Computed values

W substitution for Si at the (112)[1-10] symmetric tilt GB in C11b-type WSi2, lowest-energy site, one antisite per 0.82 nm²
functional: r2SCAN meta-GGA
r_min(W-Si), measured from the antisite atom: 2.41 Å
distance from the W antisite atom to the nearest other W atom: 2.60 Å
QTAIM charge of the W antisite atom: 0.31 e
Voronoi volume of the W antisite: 16.2 Å³